Simulation summary

When Cd substituting for Sn in Ta3Sn (Pm-3n) (25% Cd) is calculated with optB88-vdW, the density of states within about 0.4 eV of the Fermi energy is 1.134 states/eV per atom.

We ran PBEsol on the (110) surface of MnCu2In (Fm-3m) (6.5 Å film) (remark: doubtful) and found that its density of states within about 0.2 eV of the Fermi energy is 0.503 states/eV per atom.

We ran PBEsol on As substituting for Sb in hexagonal Sc4C2SbP (P-6m2, #187) (1 in 4) and found that its substitutional energy is -0.1 eV.

When L12 Pt3Sn is calculated with r2SCAN-L, the density of states within about 0.2 eV of the Fermi energy is 0.302 states/eV per atom and the average band velocity magnitude at EF is 3.025 10⁵ m/s.

We ran r2SCAN+SOC on Ta substituting for Ti in tetragonal ordered Zr0.5Ti0.5IrCoZn (P-4m2, #115) (1 in 4) (remark: doubtful: the average over energy may be far from the value at the Fermi level itself, and can even change the other way) and found that its density of states within about 0.4 eV of the Fermi energy is 0.433 states/eV per atom.

When monoclinic HgPtCl6 (C2/m, #12) is calculated with vdW-DF2, the computed minimum vertical band gap is 1.299 eV.

When monoclinic Sc4Au2HgAl (C2/m, #12) is calculated with HSE12, the computed E_gap is 0.0 eV.

We ran HSE06 on neutral interstitial F in trigonal In5AlN3P3 (P3m1, #156) (36-atom cell) and found that its density of states within about 0.4 eV of the Fermi energy is 0.103 states/eV per atom.